Calculated properties

Compound, Symmetry, System, Method, Remark, log10 of the equilibrium concentration of dissolved C in atoms per host atom at 100 °C, log10 of the equilibrium concentration of dissolved C in atoms per host atom at 400 °C, log10 of the equilibrium concentration of dissolved C in atoms per host atom at 800 °C
RuTi, "Pm3̄m, No. 221", "interstitial C atom, CH₄ and H₂ partial pressures of 1 bar each, compound formation neglected", PBEsol on rescaled r2SCAN geometries, not checked against measurements, -26.7, -12.4, -5.5